Calculated properties

We ran HSE06 ΔSCF on the mean line of the regular Si atoms inside the amorphous SiO2 in a stack of SiO2 on Si(001) under 1.5% biaxial tension (remark: one small model of the interface; the frozen core made Si's shifts 12% too large in test molecules; includes this model's interface dipole) and found that its Si 2p binding energy shift relative to the average inside the Si layer is 4.20 eV.